Calculated properties

Crystal & Symmetry & System & Theory & As displacement from the ideal lattice site [angstrom] \\
\hline
monoclinic hafnia & No. 14 & As-on-Hf substitution, charge state +1 & r²SCAN & 0.26 \\